GGA-PBEsol predicts that sulfur (space group Pm-3m) (remark: doubtful) has a mean Fermi velocity of 15.22 10⁵ m/s.

GGA-PBE predicts that IrAg (space group R-3m) has a mean Fermi velocity of 3.463 10⁵ m/s, a spin polarisation near the Fermi level of -13.91 % and a largest spin moment on one atom of 0.392 μB.

RPBE predicts that AgCo2Ta (space group Fm-3m) has a mean Fermi velocity of 3.178 10⁵ m/s.

PW91 predicts that IrRh2Al (space group P4/mmm) has a mean Fermi velocity of 3.718 10⁵ m/s.

GGA-PBEsol predicts that palladium(II) selenide (space group P63/mmc) (under uniaxial strain of +2% in the [0001] direction) has a mean Fermi velocity of 4.547 10⁵ m/s, an energy relative to the unstrained cell of 2.142 meV/atom and a uniaxial stress, positive in tension of 1.964 GPa.

optB88-vdW gives AlMg (space group R-3m) (remark: doubtful) a mean Fermi velocity of 12.60 10⁵ m/s.

GGA-PBEsol gives BaSi (space group Cmcm) (+3% biaxial strain in the (001) plane) (remark: doubtful) a mean Fermi velocity of 3.050 10⁵ m/s.

Measurements on unstrained MnTe (NiAs type, P63/mmc) find an ordered moment of 5 μB (for Mn). GGA-PBEsol gives MnTe (space group P63/mmc) (+0.75% shear strain between [0001] and [1-100]) a mean Fermi velocity of 3.313 10⁵ m/s, a largest spin moment on one atom of 3.744 μB, an energy relative to the unstrained cell of 0.112 meV/atom and a shear stress of 0.239 GPa.

LAK predicts that Ga3Y (space group Pm-3m) (fixed ScGa3 cell) (remark: doubtful) has a mean Fermi velocity of 7.174 10⁵ m/s.

r²SCAN predicts that B2 RuZr (space group Pm-3m) (under 4 GPa pressure) (remark: doubtful) has a mean Fermi velocity of 6.968 10⁵ m/s.

PW91 gives MoVN2 (space group P4/mmm) a mean Fermi velocity of 4.272 10⁵ m/s.

GGA-PBE predicts that CaCuOS (space group Pmmm) (under 5 GPa pressure) has a mean Fermi velocity of 5.951 10⁵ m/s.

LDA predicts that AsIn2Sb (space group P4mm) has a mean Fermi velocity of 5.739 10⁵ m/s.

GGA-PBE predicts that GaInSe2 (space group P4/mmm) ((001) in-plane biaxial strain of +4.5%) (remark: doubtful) has a mean Fermi velocity of 7.721 10⁵ m/s and an energy relative to the unstrained cell of 19.10 meV/atom.

PBE+D3(BJ) predicts that As (space group Pm-3m) has a mean Fermi velocity of 16.34 10⁵ m/s.

LDA (VWN) predicts that GaSnAs2 (space group R-3m) (at 7.5 GPa) (remark: doubtful) has a mean Fermi velocity of 9.895 10⁵ m/s.

GGA-PBE predicts that Co2Ir (space group I4/mmm) (remark: not the ground state) has a mean Fermi velocity of 3.010 10⁵ m/s, a spin polarisation near the Fermi level of -11.75 %, a largest spin moment on one atom of 1.537 μB, a Drude plasma energy (mean over directions) of 6.348 eV, a Drude plasma energy (in the basal plane) of 6.596 eV and a Drude plasma energy (along c) of 5.821 eV.

r²SCAN gives CuIn (space group P-3m1) (fixed AuIn cell) (remark: doubtful) a mean Fermi velocity of 8.957 10⁵ m/s.

GGA-PBEsol gives hafnium carbide (space group P63/mmc) (remark: doubtful) a mean Fermi velocity of 4.664 10⁵ m/s.

LDA predicts that bismuth monoiodide (space group P63/mmc) has a mean Fermi velocity of 4.517 10⁵ m/s.

WC gives FeIr3 (space group Pm-3m) (remark: not the ground state; doubtful) a mean Fermi velocity of 2.813 10⁵ m/s.

r²SCAN gives HfSi2Ti (space group Cmmm) (under 20 GPa pressure) (remark: doubtful) a mean Fermi velocity of 4.955 10⁵ m/s.

r²SCAN predicts that TaNbP2 (space group R-3m) (remark: doubtful) has a mean Fermi velocity of 6.170 10⁵ m/s.

GGA-PBEsol gives beta-CuPd a mean Fermi velocity of 3.064 10⁵ m/s, a shear modulus (Hill average) of 52.27 GPa, a Young's modulus (Hill average) of 143.2 GPa, an elastic constant C11 of 206.1 GPa, an elastic constant C12 of 171.4 GPa and an elastic constant C44 of 104.7 GPa.